We ran r2SCAN+rVV10 on TlSb (space group P63mc) and found that its magnetic moment per atom is 0.00 Bohr magnetons per atom.

We ran r2SCAN meta-GGA on a (101) slab of strontium iridium germanide SrIrGe3 (space group I4mm) and found that its surface energy σ is 1.01 J m-2.

We ran r2SCAN meta-GGA on HgAs2O6 (space group P-31m) and found that its calculated energy band gap is 1.45 eV.

We ran r2SCAN+rVV10 on SrSCl (space group Immm) and found that its formation energy from the elements is -2.28 eV per atom.

When the Y-Pt-Ga compound Y2Pt4Ga3 (space group Cmce) is calculated with r2SCAN meta-GGA, the magnetic moment per atom is 0.00 Bohr magnetons per atom.

When Ti4C3N (space group R-3m) is calculated with r2SCAN meta-GGA, the surface energy γ of the lowest-energy face in its most stable termination is 1.66 J m-2 and the Φ (lowest-energy face, lowest-energy termination) is 3.88 eV.

When the Er-Fe-Co compound ErFe2Co3 (space group P6/mmm) is calculated with r2SCAN meta-GGA, the rms Fermi velocity is 4.67 10⁵ m/s, the Drude plasma frequency for E ∥ a is 4.30 eV, the plasma frequency ωp along b is 4.30 eV and the c-axis plasma energy ħω_p is 4.47 eV.

When the (110) surface of CaPd6Bi (space group P4/mmm) is calculated with r2SCAN meta-GGA, the WF is 4.02 eV.

We ran r2SCAN meta-GGA on CsLaMgTe3 (space group Cmcm) and found that its ε∞ (r2SCAN) is 5.30.

When zinc-blende GeSi is calculated with TASK, the calculated energy difference ΔEg between the smallest direct and fundamental band gaps in TASK is 1.69 eV.

We ran r2SCAN+U on a (100) slab of orthorhombic Mo3Sc2O12 (on: anion) and found that its adsorption energy of atomic hydrogen on a surface anion is 0.25 eV.

We ran r2SCAN+U on CuVP2O8 (space group P2_1/m) and found that its G-modulus is 44 GPa and its tensile modulus is 104 GPa.

We ran r2SCAN meta-GGA on a dilute La solute in ScZr3N (space group Pm-3m) and found that its La solution energy E_sol is 0.87 eV, its heat of solution of lanthanum at its solubility limit is 0.87 eV and its La impurity relaxation volume Ω_rel is 10.3 Å3.

We ran r2SCAN+rVV10 on a (111) slab of zirconium molybdenum oxide ZrMoO4 (space group I4_1/amd) and found that its surface energy σ is 1.52 J m-2.

When a (110) slab of Fe-Co compound Fe3Co4 (space group I4/mmm) is calculated with RPBE, the O adsorption energy (RPBE) is -0.35 eV, the C adsorption energy (RPBE) is 1.66 eV and the RPBE adsorption energy difference E_ads(C) − E_ads(O) is 2.01 eV.

When the (010) surface of In2Ga3P3S3 (space group Cm) (slab: large) is calculated with the study of adsorption in HSE06 (starting from r2SCAN's structures), the HSE06 adsorption energy of CO is -0.19 eV.

We ran r2SCANh on CdMg15Se8S8 (space group Fmm2) and found that its magnetic moment per atom is 0.00 Bohr magnetons per atom.

We ran r2SCAN meta-GGA on the promethium sulfide PmS2 (space group P2_1/c) and found that its density is 5.34 g cm⁻³ and its formation energy ΔEcp relative to the most competing phases is -31 meV per atom.

When BaGaBO3F2 (space group P6_3/m) is calculated with r2SCAN+rVV10, the K0 is 84 GPa.

When the thallium magnesium bromide TlMgBr3 (space group Cmcm) is calculated with r2SCAN meta-GGA, the magnetic moment per atom is 0.00 Bohr magnetons per atom.

When a (0001) slab of magnesium gallium telluride MgGa2Te4 (space group P-3m1) is calculated with HSE06, as a correction to r2SCAN+rVV10, the HSE06 ionization potential is 4.85 eV and the E_vac − E_CBM (HSE06, most stable face) is 4.06 eV.

When the Te vacancy in bismuth magnesium telluride Bi2MgTe4 (space group R-3m) is calculated with the study of a defect (r2SCAN+rVV10, against HSE06's band edges), the formation energy of the defect with the Fermi level at mid-gap, under growth conditions that favour it is 1.47 eV.

We ran r2SCAN meta-GGA on the barium lanthanum telluride BaLaTe4 (space group C2/m) and found that its volume is 36.9 Å³ per atom.

We ran r2SCAN meta-GGA on Ca2O2F2 (space group Cmce) and found that its formation energy from the elements is -3.07 eV per atom.